Simulation summary

formula, system, method, remark, result
pristine (111) facet of Ir, "ordered monolayer of the carboxylic acid C5H10O2 (R-COOH → RCOO* + ½ H2, R = butyl), 5.24 molecules/nm², 1 per cell", rev-vdW-DF2, -, number of gauche bonds in the tails 0 per cell; mean number of bonds to the surface 2 per molecule; mean bond length from the molecule's O to the surface's Ir 2.12 Å
bare Cu(100), "ordered monolayer of the alcohol C8H18O (R-OH → RO* + ½ H2, R = octyl), 4.51 molecules per nm², 2 per cell", rev-vdW-DF2, -, number of gauche bonds in the tails 0 per cell; mean number of bonds to the surface 4 per molecule; mean bond length from the molecule's O to the surface's Cu 2.18 Å
bare NiAl(110), "ordered monolayer of the carboxylic acid C13H23F3O2 (R-COOH → RCOO* + ½ H2, R = 12,12,12-trifluorododecyl), 3.46 molecules per nm², 2 per cell", rev-vdW-DF2, -, number of gauche bonds in the tails 0 per cell; mean number of bonds to the surface 2 per molecule; mean bond length from the molecule's O to the surface's Al 1.90 Å
clean RuAl(110) surface, "ordered monolayer of the carboxylic acid C19H38O2 (R-COOH → RCOO* + ½ H2, R = octadecyl), 5.32 molecules/nm², 2 per cell", rev-vdW-DF2, r2SCAN+rVV10's magnetism here may be an artefact, number of gauche bonds in the tails 0 per cell; mean number of bonds to the surface 2 per molecule; mean bond length from the molecule's O to the surface's Al 1.89 Å; mean bond length from the molecule's O to the surface's Ru 2.14 Å
clean ZrN(100) surface, "ordered monolayer of the carboxylic acid C11H5F17O2 (R-COOH → RCOO* + ½ H2, R = 1H,1H,2H,2H-perfluorodecyl), 2.73 molecules/nm², 2 per cell", rev-vdW-DF2, -, number of gauche bonds in the tails 1 per cell; mean number of bonds to the surface 2.5 per molecule; mean bond length from the molecule's O to the surface's Zr 2.24 Å; bond length from the molecule's F to the surface's Zr 2.64 Å
adsorbate-free rutile-type TiO2(110), "ordered monolayer of the carboxylic acid C11H5F17O2 (R-COOH → RCOO* + H*, R = 1H,1H,2H,2H-perfluorodecyl, H* on a surface anion), 2.09 molecules/nm², 2 per cell", rev-vdW-DF2, sensitive to the slab's thickness, number of gauche bonds in the tails 0 per cell; mean number of bonds to the surface 2 per molecule; mean bond length from the molecule's O to the surface's Ti 2.06 Å
adsorbate-free rutile-type SnO2(110), "ordered monolayer of the alcohol C4H10O (R-OH → RO* + H*, R = butyl, H* on a surface anion), 3.11 molecules/nm², 2 per cell", rev-vdW-DF2, sensitive to the slab's thickness, number of gauche bonds in the tails 0 per cell; mean number of bonds to the surface 1 per molecule; mean bond length from the molecule's O to the surface's Sn 2.07 Å
pristine (110) facet of Ta, "ordered monolayer of the amine C18H39N (R-NH2 → RNH2*, R = octadecyl), 3.72 molecules/nm², 2 per cell", rev-vdW-DF2, -, number of gauche bonds in the tails 0 per cell; mean number of bonds to the surface 1 per molecule; mean bond length from the molecule's N to the surface's Ta 2.33 Å